Computed values

crystal  symmetry  functional  result
Heusler Co₂FeSi  -  vdW-DF  volume 11.7 Å³ per atom
VRu3  Pm-3m  r2SCAN  density 10.88 g/cm³; mean distance to the nearest neighbour 2.673 Å; lattice constant a 3.780 Å; mean distance from the Ru site to its 12 nearest neighbours 2.673 Å
Pt4In3Al  I4/mmm  PBEsol  volume 16.7 Å³ per atom
BiSbO₄  Cmmm  PBEsol  elastic Debye temperature 385.1 K